DFT results

* an O vacancy with added 2 H near the interface of amorphous SiO2 on β-Ga2O3(-201), 1.0 Å into the β-Ga2O3 from interface 1: r²SCAN (remark: one site in one model; a metastable level in HSE06; the same calculation in HSE06 missed its lab check) (+1/0) charge transition level above the VBM of β-Ga2O3 2.51 eV
* near-interface V_O–H defect in the a-Al2O3/β-Ga2O3(-201) stack, within non-crystalline Al2O3, 3.1 Å from interface no. 1: HISS (remark: one site in one model; a metastable level in HSE06; the passivant doesn't stay bonded at the defect; the same calculation in HSE06 missed its lab check) (+2/+1) charge transition level above the VBM of β-Ga2O3 2.29 eV